{"formula": "TiO2", "sg": "P3221", "case": "+1.6% biaxial strain in the (0001) plane, other dimensions held", "xc": "Buckingham (force field)", "strain energy per atom [meV atom⁻¹]": 5.150, "mean in-plane stress (negative in compression) [GPa]": 2.343}
{"formula": "Cu2H2OS", "sg": "Pm, No. 6", "xc": "PBEsol+U", "conduction-band effective mass [m0]": 0.28}
{"formula": "PbGe", "sg": "F-43m, No. 216", "xc": "PET-MAD-S 1.6 (machine-learned potential)", "mean atomic volume [Å^3/atom]": 32.3}
{"formula": "Y2GaN3", "sg": "P3m1, No. 156", "xc": "GGA-PBEsol", "mean atomic volume [Å^3/atom]": 15.7}
{"formula": "HgPbTe2", "sg": "P4/mmm, No. 123", "xc": "GGA-PBEsol", "computed energy gap [eV]": 0.00}
{"formula": "VMo3N4", "sg": "P-3m1", "case": "+2% biaxial strain in the (0001) plane", "xc": "r2SCAN meta-GGA", "mean atomic volume [Å^3/atom]": 10.0}
{"formula": "NaSi2", "sg": "P4132, No. 213", "xc": "GGA-PBEsol", "lowest ω_opt(Γ) (< 0 if imaginary) [cm^-1]": 63.58}
{"formula": "Li5Bi", "sg": "R32", "xc": "GGA-PBE", "ΔE_f [eV atom⁻¹]": -0.28}